Compound  Case  Method  Remark  Instantaneous depth of the bombarding particle 184.9 fs into the trajectory [Å]
H-Si(100)(2×1) with one Si-H bond on each dimer atom  one impact of a neutral 50 eV Ar atom, incident at 55° from the normal, on a line that passes 1.07 Å from H 1.4 Å above the top and 1.85 Å from Si at the top, slab at 0 K, depths below the host's highest atom, negative above it  r²SCAN molecular dynamics  one trajectory, not a mean  -3.31